DFT results

* Cu3Au-type Pt3Cd, +1.6% biaxial strain in the (001) plane, other dimensions held: LDA DOS within ~0.2 eV of E_F 0.915 states/eV per atom, mean Fermi speed 4.320 10⁵ m/s, E(ε) − E(0) 12.63 meV/atom, avg. in-plane stress (+ = tension) 7.433 GPa
* Zr2CS MAX phase, +3% biaxial strain in the (10-10) plane: revTPSS DOS within ~0.2 eV of E_F 0.210 states/eV per atom
* MgLaAl2 [No. 123]: GGA-PBEsol DOS within ~0.2 eV of E_F 0.472 states/eV per atom, G_VRH 42.38 GPa, Young's modulus (Voigt–Reuss–Hill average) 101.8 GPa, stiffness matrix element C11 102.0 GPa, stiffness matrix element C12 21.30 GPa, stiffness matrix element C13 39.01 GPa
* AuSn2 [No. 58], +1.5% biaxial strain in the (010) plane: GGA-PBEsol DOS within ~0.2 eV of E_F 0.403 states/eV per atom, avg. in-plane stress (+ = tension) 1.076 GPa
* CsCl-type RhIn [No. 221]: WC DOS within ~0.2 eV of E_F 0.630 states/eV per atom, mean Fermi speed 3.941 10⁵ m/s
* Hf2RuAl3 [R-3m]: HISS DOS within ~0.2 eV of E_F 0.500 states/eV per atom
* AlZr [No. 129]: SCAN+rVV10 DOS within ~0.2 eV of E_F 0.863 states/eV per atom, mean Fermi speed 3.793 10⁵ m/s
* Ni3Sn [No. 139], -3% biaxial strain in the (110) plane: r²SCAN DOS within ~0.2 eV of E_F 0.626 states/eV per atom, mean Fermi speed 4.245 10⁵ m/s, E(ε) − E(0) 19.00 meV/atom, avg. in-plane stress (+ = tension) -7.458 GPa